DFT results

Task: estimate the WC result for lonsdaleite germanium (under an applied pressure of 6 GPa).
Answer: computed band gap 0.0 eV

Task: estimate the WC result for antifluorite potassium telluride (uniaxial [001] strain of -1%).
Answer: computed band gap 2.3 eV